At the r²SCAN level, Ba on Hf's site next to interstitial H in monoclinic HfO2 (P21/c) (in its lowest form at each charge) (remark: not checked against measurements) shows a lowest diagonal component of the elastic dipole tensor in its principal axes, for charge state -3 and a Fermi level at the valence band edge (positive if it swells the crystal) of 24.8 eV, an elastic dipole tensor, middle principal component, q = -3, E_F at VBM, positive if the defect expands the lattice of 26.9 eV and a largest elastic dipole eigenvalue at charge -3, Fermi energy at the valence-band maximum (positive if the lattice expands) of 38.6 eV.
According to HSE, the Sc_{Al}–Ti_{Al} center in wurtzite AlN (P63mc) (charge-state-specific ground-state geometry) (remark: not checked against measurements) has a lowest diagonal component of the elastic dipole tensor in its principal axes, for charge state +1 and a Fermi level at the valence band edge (positive if it swells the crystal) of 11.8 eV, an elastic dipole tensor, middle principal component, q = +1, E_F at VBM, positive if the defect expands the lattice of 12.4 eV and a largest elastic dipole eigenvalue at charge +1, Fermi energy at the valence-band maximum (positive if the lattice expands) of 13.6 eV.